Simulation summary

Compound	Symmetry	Method	Result
Y6Al2N	Fm-3m	r²SCAN	shear modulus (Hill average) 44.69 GPa; Young's modulus (Hill average) 109.0 GPa; elastic constant C11 112.6 GPa; elastic constant C12 40.83 GPa; elastic constant C44 51.76 GPa; Poisson's ratio (Hill average) 0.220
CuBi2ReO6	C2/m	HISS	volume 13.5 Å³/atom